Calculated properties

Task: estimate the r2SCAN result for a (010) film of IrPt (about 8 Å thick, with Ni for the outermost Ir) (remark: doubtful).
Answer: work function 5.08 eV

When Ca2N (R-3m) is measured, the work function is 2.6 eV (plane perpendicular to the anionic electron layer).
Q: What does LDA give for the Ca2N (11-20) surface (R-3m, rhombohedral) (8.9 Å thick film)?
A: The work function is 2.53 eV.